First-principles data

NaSr$_2$TlCl$_6$ (No. 146), thallium-site indium (In$_{Tl}$), 1 in 4 / HSE / lattice constant a 7.504 Å / lattice constant c 19.79 Å / mean distance from the doped site to its 6 nearest neighbours 3.229 Å / change in volume per atom -0.121 %
anticotunnite Li$_2$O, lithium-site nickel (Ni$_{Li}$) (3-fold site), 1 in 32 / HSE / lattice constant a 5.070 Å / lattice constant b 3.069 Å / lattice constant c 5.882 Å / mean distance from the doped site to its 3 nearest neighbours 2.169 Å / change in volume per atom 1.142 %
Sr2AlNbO6 (Fm-3m), As substituting for Nb, 1 in 4 / r²SCAN / lattice constant a 7.734 Å / mean distance from the doped site to its 6 nearest neighbours 1.859 Å / change in volume per atom -2.025 %
Sc$_9$HfAl$_2$ (No. 123) / r²SCAN / lattice constant a 4.457 Å / lattice constant c 13.61 Å